Computed values

At the transition-state theory on r2SCAN+rVV10 level, the reaction Ru(chd)(CO)3 → C9H7O3Ru* + H* (by C-H scission; Ru(chd)(CO)3 = tricarbonyl(1,3-cyclohexadiene)ruthenium) at a full inhibitor layer of bis(dimethylamino)dimethylsilane (bound by SiMe2(NMe2)2 → SiC6H17N2* + ½ H2; 1.9 per nm²) on bare Ru(0001) surface (1.57 nm² supercell, gas pressure 10 Pa) (remark: not checked against measurements; an unconfirmed saddle; no path to this product was searched; the inhibitors move aside, over an unknown barrier; with estimated vibrations) shows a log10(r_net / s⁻¹) per site at 150 °C, competing reactions neglected of -7.8, a log10(r_net / s⁻¹) per site at 250 °C, competing reactions neglected of -7.1 and a log10(r_net / s⁻¹) per site at 350 °C, competing reactions neglected of -6.6.

At the transition-state theory on HSE06-D3(BJ)//r2SCAN+rVV10 level, the reaction O-H* + Mo(PhEt)2 → O-Mo(PhEt)(PhEt·H)* (Mo(PhEt)2 = bis(ethylbenzene)molybdenum) at a full inhibitor layer of acetic acid (bound by AcOH + OH* → C2H3O2* + H2O; 3.4 per nm²) on amorphous SiO2 with 4.1 OH per nm² (1.45 nm² cell, gas at 10 Pa) (remark: not checked against measurements; a spectator ligand has slipped on or left its metal; one patch of a glass that a learned potential made; the product can fall back, so it assumes a further step that takes 1 s; the slab has a lower form; with estimated vibrations) shows a log10(r_net / s⁻¹) per site at 150 °C, competing reactions neglected of -35.4, a log10(r_net / s⁻¹) per site at 250 °C, competing reactions neglected of -31.6 and a log10(r_net / s⁻¹) per site at 350 °C, competing reactions neglected of -29.1.

According to transition-state theory on rev-vdW-DF2//r2SCAN+rVV10, the reaction Ru(tmm)(CO)3 → Ru(tmm)(CO)2* + CO* (Ru(tmm)(CO)3 = tricarbonyl(trimethylenemethane)ruthenium) at a full inhibitor layer of ethanethiol (bound by EtSH → C2H5S* + ½ H2; 5.0 per nm²), less one molecule per cell, on clean TiN (100) facet (1.78 nm² supercell, gas pressure 10 Pa) (remark: not checked against measurements; a higher saddle may lie on the way; from a constrained structure, not a true saddle; with estimated vibrations) has a log10(r_net / s⁻¹) per site at 150 °C, competing reactions neglected of -19.5, a log10(r_net / s⁻¹) per site at 250 °C, competing reactions neglected of -16.3 and a log10(r_net / s⁻¹) per site at 350 °C, competing reactions neglected of -14.0.

At the transition-state theory on HSE06-D3(BJ)//r2SCAN+rVV10 level, the reaction O-H* + Hf(OtBu)4 → O-Hf(OtBu)3* + tBuOH (Hf(OtBu)4 = tetrakis(tert-butoxo)hafnium) on a-HfO₂ with a surface OH coverage of 6.7 per nm² (2.39 nm² supercell, gas pressure 10 Pa) (remark: r2SCAN+rVV10 missed its lab check on sticking probabilities; includes a surface proton's move; one patch of a glass that a learned potential made) shows a log10(r_net / s⁻¹) per site at 150 °C, competing reactions neglected of 4.1, a log10(r_net / s⁻¹) per site at 250 °C, competing reactions neglected of 4.0, a log10(r_net / s⁻¹) per site at 350 °C, competing reactions neglected of 4.0 and a log10(r_net / s⁻¹) per site at 450 °C, competing reactions neglected of 4.0.

According to transition-state theory on ωB97M-V//r2SCAN+rVV10, the reaction [C2H3O2]* + Hf(MeCp)2Me2 → Me* + [C2H3O2]Hf(MeCp)2Me (Hf(MeCp)2Me2 = dimethylbis(methylcyclopentadienyl)hafnium) at a full inhibitor layer of acetic acid (bound by AcOH + NH2* → C2H3O2* + NH3; 4.3 per nm²) on amorphous Si₃N₄ film surface with NH₂ and NH site densities of 4.3 and 4.3 nm⁻², respectively (1.16 nm² supercell, gas pressure 10 Pa) (remark: not checked against measurements; an unconfirmed saddle; its edge-sharing tetrahedra may be unusually reactive; one patch of a glass that a learned potential made; the slab has a lower form; with estimated vibrations) has a log10(r_net / s⁻¹) per site at 150 °C, competing reactions neglected of -20.2, a log10(r_net / s⁻¹) per site at 250 °C, competing reactions neglected of -17.0 and a log10(r_net / s⁻¹) per site at 350 °C, competing reactions neglected of -14.8.

According to transition-state theory on rev-vdW-DF2//r2SCAN+rVV10, the reaction [S]* + MoO2Cl2 → Cl* + [S]MoO2Cl* at a full inhibitor layer of butanethiol (bound by BuSH → C4H9* + S* + ½ H2; 2.7 per nm²) on bare W(110) surface (1.48 nm² supercell, gas pressure 10 Pa) (remark: not checked against measurements; from a constrained structure, not a true saddle; the adsorbed precursor is ionized, so this holds only at about one per cell; the product can fall back, so it assumes a further step that takes 1 s; the top may be a constrained point on the way into the layer; with estimated vibrations) has a log10(r_net / s⁻¹) per site at 250 °C, competing reactions neglected of -9.0, a log10(r_net / s⁻¹) per site at 400 °C, competing reactions neglected of -10.2 and a log10(r_net / s⁻¹) per site at 550 °C, competing reactions neglected of -10.9.

According to transition-state theory on rev-vdW-DF2//r2SCAN+rVV10, the reaction O-H* + AlMe3 → O-AlMe2* + CH4 (AlMe3 = trimethylaluminium) at a full inhibitor layer of acetic acid (bound by AcOH + OH* → C2H3O2* + H2O; 5.4 per nm²), less one molecule per cell, on a-Al₂O₃ with a surface OH coverage of 7.2 per nm² (1.11 nm² supercell, gas pressure 10 Pa) (remark: not checked against measurements; an unconfirmed saddle; one patch of a glass that a learned potential made; the reference layer relaxed to a lower form; the slab has a lower form; with estimated vibrations) has a log10(r_net / s⁻¹) per site at 150 °C, competing reactions neglected of 1.1, a log10(r_net / s⁻¹) per site at 250 °C, competing reactions neglected of 0.6 and a log10(r_net / s⁻¹) per site at 350 °C, competing reactions neglected of 0.2.

According to transition-state theory on rev-vdW-DF2//r2SCAN+rVV10, the reaction Ru(EtCp)2 → C14H17Ru* + H* (by C-H scission; Ru(EtCp)2 = bis(ethylcyclopentadienyl)ruthenium) at a full inhibitor layer of pivalic acid (bound by tBuCOOH → C5H9O2* + ½ H2; 3.4 per nm²), less one molecule per cell, on bare Cu(111) surface (1.48 nm² supercell, gas pressure 10 Pa) (remark: not checked against measurements; assumes that the H is carried off; the inhibitors move aside, over an unknown barrier; with estimated vibrations) has a log10(r_net / s⁻¹) per site at 150 °C, competing reactions neglected of -8.6, a log10(r_net / s⁻¹) per site at 250 °C, competing reactions neglected of -7.1 and a log10(r_net / s⁻¹) per site at 350 °C, competing reactions neglected of -6.0.